Calculated properties

SrMg2AsP (#164), superlattice with a 2 + 2 repeat; PET-MAD-S 1.6 (machine-learned potential); polycrystalline shear modulus in the Voigt-Reuss-Hill approximation: 41.57 GPa; Young's modulus (Voigt–Reuss–Hill average): 97.80 GPa; C11: 107.7 GPa; C12: 25.45 GPa; C13: 23.56 GPa; C33: 93.64 GPa
Al2InGaPSb3 (#38); PBEsol; polycrystalline shear modulus in the Voigt-Reuss-Hill approximation: 26.46 GPa; Young's modulus (Voigt–Reuss–Hill average): 68.01 GPa; highest zone-center phonon frequency of the computed cell: 355.5 cm-1; mixing energy relative to In3GaPSb3 and Al3GaPSb3 in the Amm2 structure: 17.65 meV per atom; Poisson's ratio from the Hill-averaged bulk and shear moduli: 0.285; theoretical Vickers hardness (Hv, empirical model): 3.995 GPa